compound & symmetry & system & functional & remark & result & experiment \\
\hline
chlorine-on-oxygen substitutional defect in InGaZnO$_4$ (amorphous, 270 K/ps cooling) & - & O site, d(O–Zn) = 1.87, 1.98 Å and d(O–In) = 2.08, 2.22 Å in the defect-free cell, E$_F$ = E$_{CBM}$, chemical potentials from ½Cl$_2$ and ½O$_2$ & HISS & a learned potential made the glass; not checked against measurements; one site in one model; includes a lasting rearrangement of the glass & formation energy in charge state +1 2.06 eV; formation energy in charge state -1 2.37 eV & - \\
Ru (ruthenium metal) & P6$_3$/mmc & (30$\bar{3}$1) facet, miscut from (10$\bar{1}$0), no reconstruction, short first interlayer spacing on the terrace, lowest-energy step-edge termination (PBEsol), minimum coordination number 8 at Ru & PBEsol & not checked against measurements & work function φ 4.9 eV & Ru (hcp, P63/mmc): work function 4.52 eV (photoelectric) \\
beta-Ga2O3 & C2/m & interstitial N, in its lowest form at each charge & HSE06 & the supercell may bias an open shell's anisotropy; not checked against measurements & formation energy change ΔE$_{form}$ of the defect in charge state 0 for a -1.5% hydrostatic change in cell volume 182 meV; formation energy change ΔE$_{form}$ of the defect in charge state 0 for a +1.5% hydrostatic change in cell volume -177 meV; E$_{form}$(ε$_{biax}$ = -2%) − E$_{form}$(ε$_{biax}$ = 0), (001) plane, q = 0 332 meV; E$_{form}$(ε$_{biax}$ = +2%) − E$_{form}$(ε$_{biax}$ = 0), (001) plane, q = 0 -308 meV; strain-induced shift in formation energy for charge state q = 0, uniaxial stress along [100], ε = -1% 11 meV; strain-induced shift in formation energy for charge state q = 0, uniaxial stress along [100], ε = +1% -12 meV & - \\
Al (aluminium) & Fm$\bar{3}$m & cleavage along a (111) plane doped with P at Al sites, P at the cleaved surface after relaxation, P areal density 3.63 nm⁻², i.e. 1 per 4 in-plane primitive cells, uncharged cell, interlayer spacing 2.30 Å at the cut & r²SCAN & - & q$_{Bader}$(P) -2.11 e; minimum P-Al distance 2.378 angstrom; P height above the topmost host atom 0.35 angstrom & - \\